Simulation summary

Crystal & Symmetry & Theory & Remark & net magnetic moment μ [μB/atom] \\
\hline
MoF5 & C2/m, monoclinic & r²SCAN-L & in its own antiferromagnetic order & 0.00 \\